Within rev-vdW-DF2, (2,4-dimethylpentadienyl)(ethylcyclopentadienyl)ruthenium adsorbed on bare RuAl(110) (coverage 1.00 per nm², intact) (remark: partly dissociated, with a bond stretched by over 18%) is found to have a shortest bond from adsorbed Ru to substrate Ru of 2.77 Å. Within rev-vdW-DF2, RuCl2(CO) on N-precovered Ru(0001) (5.9 N/nm²) (lateral cell area: 1.02 nm²) (remark: the layer rearranges into a higher form than its reference, and a lower one may exist) is found to have a d_min(Ru_ads-Ru_surf) of 2.48 Å, a nearest-neighbour Cl_ads–Ru_surf distance of 2.45 Å, a length of the Ru–C bond in the adsorbed state of 1.88 Å, a length of the C–O bond in the adsorbed state of 1.16 Å and a length of the Ru–Cl bond in the adsorbed state of 2.37 Å.